- V2LiO4 in Fd-3m, #227, element: Li: the filling of voids (a learned potential's choice of filling) Li atoms taken up per formula unit 1
- V6ScO8 in I-42m, #121, element: Li: the filling of voids (a learned potential's choice of filling) Li atoms taken up per formula unit 1
- V5O6 in Fddd, #70, element: Li: the filling of voids (a learned potential's choice of filling) Li atoms taken up per formula unit 1